Calculated properties

When a neutral vacancy on the iron sublattice in Fe7Co (space group No. 229) (Fe-rich) is calculated with r2SCAN, the defect formation energy is 1.86 eV.

We ran r2SCAN+rVV10 on a neutral vacancy on the silver sublattice in AgCdAlTe3 (space group No. 8) (Ag-rich) and found that its defect formation energy is 0.28 eV.

When a neutral Al vacancy in Al8SbAs7 (space group F-43m) (Al-rich) is calculated with r2SCAN, the defect formation energy is 3.71 eV.

We ran r2SCAN on a neutral vacancy on the oxygen sublattice in BaNdInO4 (space group No. 14) (O-rich) and found that its defect formation energy is 4.52 eV.

We ran r2SCAN+rVV10 on a neutral vacancy on the copper sublattice in CuHg2AlTe4 (space group No. 31) (Cu-rich) and found that its defect formation energy is 0.18 eV.

We ran r2SCAN on a neutral vacancy on the oxygen sublattice in NiGeO3 (space group No. 148) (O-rich) and found that its defect formation energy is 4.77 eV.

When a neutral In vacancy in ZnInAsSe (space group R3m) (In-rich) is calculated with r2SCAN+rVV10, the defect formation energy is 3.46 eV.

We ran r2SCAN+rVV10 on a neutral vacancy on the oxygen sublattice in scheelite-type ScVO4 (space group No. 88) (O-rich) and found that its defect formation energy is 4.12 eV.

We ran r2SCAN on a neutral N vacancy in Mg3Al2N4 (space group C2/c) (N-rich) and found that its defect formation energy is 5.41 eV.

When a neutral vacancy on the oxygen sublattice in ZrO2 (space group No. 29) (O-rich) is calculated with r2SCAN, the defect formation energy is 6.28 eV.

When a neutral vacancy on the oxygen sublattice in LiMn3O6 (space group No. 8) (O-rich) is calculated with r2SCAN, the defect formation energy is 2.78 eV.

When a neutral Ga vacancy in Sc3GaO (space group Pm-3m) (Ga-rich) is calculated with r2SCAN, the defect formation energy is 3.65 eV.

We ran r2SCAN on a neutral O vacancy in VSiO3 (space group C2/c) (O-rich) and found that its defect formation energy is 5.56 eV.

When a neutral vacancy on the nitrogen sublattice in Ti3B3N (space group No. 63) (N-rich) is calculated with r2SCAN, the defect formation energy is 3.70 eV.

When a neutral vacancy on the platinum sublattice in LiPt7 (space group No. 225) (Pt-rich) is calculated with PBEsol, the defect formation energy is 1.31 eV.

When a neutral vacancy on the vanadium sublattice in Ba2VO(PO4)2 (space group No. 15) (V-rich) is calculated with r2SCAN+U, the defect formation energy is 10.18 eV.